Simulation summary

We ran PBEsol + Landauer transport on an C guest atom in an interstitial hole of the asymmetric 22° (10 -9 -1 7)/(5 -11 6 7) grain boundary of A3 (hcp) Ru (site 2 of 101, sorted from most to least stable with an ML potential, 0.84 solute atoms nm⁻²) (remark: the same calculation in r2SCAN missed its lab check on pure metals' clean boundaries; the solute changed the boundary's structure; may not be converged) and found that its specific resistance added to the clean boundary's is -0.019 fΩ m², its specific resistance is 0.648 fΩ m², its mean electron reflection probability (incident from the (10 -9 -1 7) grain) is 50.0 %, its mean electron reflection probability (incident from the (5 -11 6 7) grain) is 51.2 % and its Landauer conductance per area is 0.7805 ×10¹⁵ S/m². When the carbon-containing Σ = 7 (321)[-111] symmetrical tilt boundary in body-centred cubic Mo (interstitial, 5.38 solute atoms/nm²) is calculated with PBEsol + Landauer transport (remark: the same calculation in r2SCAN missed its lab check on pure metals' clean boundaries; the solute changed the boundary's structure; may not be converged), the specific resistance added to the clean boundary's is 0.129 fΩ m², the specific resistance is 0.867 fΩ m², the mean electron reflection probability is 51.6 % and the Landauer conductance per area is 0.5954 ×10¹⁵ S/m². We ran r2SCAN + Landauer transport on Ta at the Σ11 [1-10] symmetric tilt grain boundary with (113) boundary plane in fcc Cu (substituted for Cu, areal solute concentration 1.18 atoms/nm²) (remark: this method missed its lab check on pure metals' clean boundaries; may not be converged) and found that its specific resistance added to the clean boundary's is 0.292 fΩ m², its specific resistance is 0.357 fΩ m², its mean electron reflection probability is 28.8 % and its Landauer conductance per area is 0.8076 ×10¹⁵ S/m². When the CsCl-type RuAl Σ3 (112)[1-10] symmetric tilt boundary with Ni replacing Ru (solute coverage 2.29 atoms/nm²) is calculated with PBEsol + Landauer transport (remark: the same calculation in r2SCAN missed its lab check on pure metals' clean boundaries; the solute hardly binds there; the solute's site lies off the boundary plane; may not be converged), the specific resistance added to the clean boundary's is 0.21 fΩ m², the specific resistance is 0.832 fΩ m², the mean electron reflection probability is 53.2 % and the Landauer conductance per area is 0.6397 ×10¹⁵ S/m². We ran PBEsol + Landauer transport on the S-doped Σ3 (112)[1-10] symmetric tilt grain boundary of fcc Rh (interstitial, 5.65 solute atoms/nm²) (remark: the same calculation in r2SCAN missed its lab check on pure metals' clean boundaries; the solute changed the boundary's structure; the functionals differ widely on the added resistance; may not be converged) and found that its specific resistance added to the clean boundary's is 0.087 fΩ m², its specific resistance is 0.473 fΩ m², its mean electron reflection probability is 52.1 % and its Landauer conductance per area is 1.101 ×10¹⁵ S/m². We ran PBEsol + spin-orbit coupling + Landauer transport on C at the Σ11 [1-10] symmetric tilt grain boundary with (113) boundary plane in fcc Ir (interstitial, 2.72 solute atoms/nm²) (remark: the same calculation in r2SCAN missed its lab check on pure metals' clean boundaries; may not be converged) and found that its specific resistance added to the clean boundary's is 0.060 fΩ m², its specific resistance is 0.392 fΩ m², its mean electron reflection probability is 43.2 % and its Landauer conductance per area is 1.102 ×10¹⁵ S/m².